Compound  Symmetry  System  Method  Remark  Result  observed
L10 AgAu  P4/mmm  -  GGA-PBE  -  bulk modulus B 115 GPa  -
VWMoSi₆  Fmm2, no. 42  -  PET-MAD-S 1.6 (machine-learned potential)  -  arithmetic mean of the Voigt and Reuss shear moduli 170.7 GPa; VRH Young's modulus 394.8 GPa  -
monoclinic AlNbO4  C2/m  -  HSE06@PBE  -  calculated energy gap 5.6 eV  -
W₂SSe₃  Pmc2₁, no. 26  nanosheet, 1 monolayer  r²SCAN  doubtful  E_vac − E_CBM 3.9 eV  -
CaNiH3  R-3m  -  GGA-PBEsol  -  unit-cell parameter a 4.922 Å; c-axis length 6.026 Å  -
Cs₂AgAuI₃Cl₃  Fmm2, no. 42  -  MACE-MPA-0+D3(BJ) (machine-learned potential)  -  V/N 36 Å^3/atom  -
Hf₂S₃Se  -  nanosheet  GGA-PBEsol  -  calculated largest energy gap near the Fermi level 0.741 eV; calculated occupied-unoccupied gap 0.741 eV  -
TiNbCu2  P2/m  (100) surface, 4.8 Å film  GGA-PBEsol  -  workfunction 4.1 eV  -
WRe₂S₆  -  nanosheet  LDA  -  workfunction 4.2 eV  -
HfZr₂SnO₈  P4̄2m, no. 111  -  GGA-PBE  -  elastic stiffness c44 30.94 GPa; highest Γ-point phonon frequency of the simulation cell 686.9 cm⁻¹; Voigt-Reuss-Hill Poisson ratio ν_VRH 0.402; speed of sound (longitudinal, polycrystalline) 6.055 km/s; S-wave velocity of the polycrystalline material 2.452 km/s; θD from elastic constants 367.3 K  -
TlI  -  nanosheet  GGA-PBE  -  unit-cell parameter a 7.076 Å; length of lattice vector b 7.085 Å; average nearest-neighbor distance ⟨dNN⟩ 3.327 Å; z_max − z_min of the atomic positions 3.365 Å; average nearest-neighbor distance around Tl (CN = 5) 3.498 Å  -
CdInAlO4  R3m  Pb substituting for Al, 1 in 4  GGA-PBE  -  unit-cell parameter a 3.435 Å; c-axis length 27.60 Å; avg. dopant–NN distance (5 neighbors) 2.232 Å; volume change per atom 5.702 %  -
PbWO4  C2/c  neutral W vacancy, 24-atom cell  HSE  doubtful  calculated largest energy gap near the Fermi level 1.496 eV  undoped PbWO4 (scheelite, I41/a): band gap 3.9 eV
InScZnO₄(112̄0) slab  R3m, no. 160  3.4 Å thick film  GGA-PBEsol  -  average nearest-neighbor distance ⟨dNN⟩ 1.956 Å; film thickness t from the outermost nuclear positions 2.558 Å; shortest nearest-neighbor distance 1.890 Å  -
TiMoCo₂Si₂  Pmn2₁, no. 31  -  SevenNet-0 (machine-learned potential)  -  bulk modulus B 215 GPa  -
Pb3Ge2Si  P3m1  (11-20) surface, 4.5 Å film  GGA-PBE  -  VBM depth below vacuum 4.4 eV  -